Computed values

HfO2/SiO2 on Si(001), Si dangling bond (backed by two Si and one O) with added NH2 (charge 0; 0.2 Å into the amorphous SiO2 from the Si/SiO2 interface at the channel's upper face; nearest its centre are N at 0.2 Å, H at 1.1 Å and H at 1.1 Å) in a stack / PBEsol on HSE06 geometries (remark: atoms' shifts narrowly missed their lab check; one small model of the interface) / initial-state ΔBE(Si 2p) due to the defect (avg. of 2 atoms, 3.7 Å from defect center): 0.03 eV / initial-state Si 2p binding energy shift due to the defect, for a single atom 3.8 Å from the defect centre: -0.01 eV / initial-state Si 2p binding energy shift due to the defect, for a single atom 3.9 Å from the defect centre: 0.06 eV / initial-state O 1s binding energy shift due to the defect, for a single atom 4.0 Å from the defect centre: 0.04 eV / initial-state ΔBE(O 1s) due to the defect (avg. of 2 atoms, 4.1 Å from defect center): 0.07 eV / initial-state Si 2p binding energy shift due to the defect, for a single atom 4.4 Å from the defect centre: 0.01 eV
Si3N4 on the polar faces of GaN, interstitial H (charge +1; 0.2 Å into the amorphous Si3N4 from the interface at the N face (000-1) of GaN; nearest its centre are H at 0.0 Å, N at 1.0 Å and N at 2.3 Å) in a stack / PBEsol on HSE06 geometries (remark: atoms' shifts narrowly missed their lab check; one small model of the interface) / defect-induced Si 2p core-level binding energy shift (initial-state approximation, single atom at 3.0 Å from the defect centre, higher-valued of 2 groups there): 0.39 eV / initial-state ΔBE(N 1s) due to the defect (avg. of 2 atoms, 3.2 Å from defect center): 0.43 eV / initial-state N 1s binding energy shift due to the defect, for a single atom 3.3 Å from the defect centre: 0.42 eV / initial-state ΔBE(Si 2p) due to the defect (avg. of 2 atoms, 3.3 Å from defect center): 0.32 eV
HfO2/SiO2 gate stack on Si0.75Ge0.25(001) biaxially strained to Si, Si dangling bond (backed by two Ge and one Si) with added Cl (charge 0; 0.1 Å into the Si0.75Ge0.25 from the Si0.75Ge0.25/SiO2 interface at the channel's lower face; nearest its centre are Cl at 1.0 Å, Si at 1.0 Å and Ge at 2.7 Å) in a stack / PBEsol on HSE06 geometries (remark: atoms' shifts narrowly missed their lab check; one small model of the interface; the alloy is an ordered stand-in) / initial-state Si 2p binding energy shift due to the defect, for a single atom 1.0 Å from the defect centre: 0.73 eV / initial-state ΔBE(Ge 2p) due to the defect (avg. of 2 atoms, 2.7 Å from defect center): -0.03 eV / initial-state Si 2p binding energy shift due to the defect, for a single atom 3.3 Å from the defect centre: 0.20 eV / mean initial-state O 1s core-level shift (CLS) in binding energy due to the defect for 2 atoms at 3.3 Å from its centre (lower in value of 2 inequivalent sets there): -0.06 eV / defect-induced O 1s core-level binding energy shift (initial-state approximation, single atom at 3.3 Å from the defect centre, higher-valued of 2 groups there): 0.04 eV / initial-state Si 2p binding energy shift due to the defect, for a single atom 3.5 Å from the defect centre: 0.03 eV